Calculated properties

According to r²SCAN, substitutional Si (SiAs) in arsenolamprite (As) (1 in 24) has a near-Fermi-level density of states (DOS, window half-width ≈ 0.4 eV) of 0.142 states/eV per atom.
At the GGA-PBE level, Mn on the Ti site (MnTi) in NbSi4Ti (F222, no. 22) (1 in 6) shows a near-Fermi-level density of states (DOS, window half-width ≈ 0.4 eV) of 0.326 states/eV per atom, a degree of spin polarisation around E_F of 3.40 %, a total spin moment per cell of 2.028 μ_B and a maximum local spin moment of 1.911 μ_B.
According to PW91, a neutral vacancy on the Mg sublattice (VMg) in MgO4Ti2 (I4_1/amd, no. 141) (28-atom cell) has a near-Fermi-level density of states (DOS, window half-width ≈ 0.4 eV) of 0.517 states/eV per atom.
According to r²SCAN, BiIn (P4/nmm, no. 129) has a near-Fermi-level density of states (DOS, window half-width ≈ 0.4 eV) of 0.304 states/eV per atom.
At the LDA (VWN) level, the (11-20) surface of delta-AuSn (P63/mmc) (8.6 Å film) shows a near-Fermi-level density of states (DOS, window half-width ≈ 0.4 eV) of 0.448 states/eV per atom.
At the GGA-PBEsol level, the neutral H interstitial (H_i) in CGe5 (P3m1, no. 156) (24-atom cell) shows a near-Fermi-level density of states (DOS, window half-width ≈ 0.4 eV) of 0.158 states/eV per atom.
At the GGA-PBEsol level, NbVN2 (P-6) shows a near-Fermi-level density of states (DOS, window half-width ≈ 0.4 eV) of 0.257 states/eV per atom.
At the GGA-PBEsol level, Li2Sr (Fd-3m, no. 227) shows a near-Fermi-level density of states (DOS, window half-width ≈ 0.4 eV) of 0.794 states/eV per atom.
According to r2SCAN+rVV10, Al on the Si site (AlSi) (next to 4 Ge, 2 Si, 4 Ti and 2 W) in GeSi3Ti3W (Pm, no. 6) (16.7% Al) has a near-Fermi-level density of states (DOS, window half-width ≈ 0.4 eV) of 0.501 states/eV per atom.
At the GGA-PBE level, a neutral Ti-on-Hf antisite defect (TiHf) in HfN3TiZr (P3m1, no. 156) (24-atom cell) shows a near-Fermi-level density of states (DOS, window half-width ≈ 0.4 eV) of 0.378 states/eV per atom.
According to LDA, a neutral vacancy on the S sublattice (VS) (site 2 of 3) in NbS3TeW (P3m1, no. 156) (24-atom cell) (remark: doubtful) has a near-Fermi-level density of states (DOS, window half-width ≈ 0.4 eV) of 0.600 states/eV per atom.
At the LAK level, Hf4LuYZr2 (Pmm2, no. 25) shows a near-Fermi-level density of states (DOS, window half-width ≈ 0.4 eV) of 0.791 states/eV per atom.